amorphous Si3N4 with surface densities of 4.3 NH2 and 4.3 NH per nm², reaction Mo(CO)6 → MoC6O6(NH2)* (in which the surface's Si-N bond parts, with what it took from the surface in brackets) at a full inhibitor layer of pivalic acid (bound by tBuCOOH + NH2* → C5H9O2* + NH3; 3.4 per nm²), less one molecule per cell,, lateral cell area: 1.16 nm²
functional: ωB97M-V//r²SCAN+rVV10
remark: not checked against measurements; its edge-sharing tetrahedra may be unusually reactive; one patch of a glass that a learned potential made; the slab has a lower form
ETS − E(separated reactants): 1.90 eV
Ea from the adsorbed state: 2.57 eV
shift of the transition-state energy by the inhibitor, inhibited less uninhibited surface, each at its best site: 0.74 eV
ΔE_rxn (separated reactants → adsorbed products): 0.64 eV

a-SiO2 slab with 4.1 surface OH per nm², reaction O-[C4H12NSi]* + HfCp2Me2 → O-Hf(C5H5)2Me* + [C4H12NSi]Me (HfCp2Me2 = bis(cyclopentadienyl)dimethylhafnium) at a full inhibitor layer of bis(dimethylamino)dimethylsilane (bound by SiMe2(NMe2)2 + H* → SiC4H12N* + C2H7N; 2.1 per nm²), lateral cell area: 1.45 nm²
functional: rev-vdW-DF2//r²SCAN+rVV10
remark: not checked against measurements; a higher saddle may lie on the way; from a constrained structure, not a true saddle; one patch of a glass that a learned potential made; the slab has a lower form
ETS − E(separated reactants): 2.04 eV
Ea from the adsorbed state: 2.84 eV

clean ruthenium (0001) surface, reaction HfCl4 → HfCl3* + Cl* at a full inhibitor layer of pivalic acid (bound by tBuCOOH → C5H9O2* + ½ H2; 3.8 per nm²), less one molecule per cell,, lateral cell area: 1.57 nm²
functional: optB88-vdW//r²SCAN+rVV10
remark: not checked against measurements; the inhibitors move aside, over an unknown barrier; the top may be a constrained point on the way into the layer
ETS − E(separated reactants): 0.05 eV
shift of the transition-state energy by the inhibitor, inhibited less uninhibited surface, each at its best site: 2.29 eV

clean copper (111) surface, reaction Si(nBu)(OH)3 → Si(nBu)(OH)2* + OH* (Si(nBu)(OH)3 = butyltrihydroxysilane), lateral cell area: 0.88 nm²
functional: optB88-vdW//r²SCAN+rVV10
remark: r2SCAN+rVV10 missed its lab check on barriers
ETS − E(separated reactants): 0.45 eV